DFT results

Task: estimate the HSE06 result for AgZnAlSe3 [Cm].
Answer: mean distance between the aluminum site and the 4 closest atoms 2.414 Å

Task: estimate the r2SCAN result for Zr2S [P63/mmc] (-1.5% uniaxial strain along [0001]) (remark: without LO-TO splitting).
Answer: highest phonon wavenumber at q = 0 (without LO–TO splitting) 326 1/cm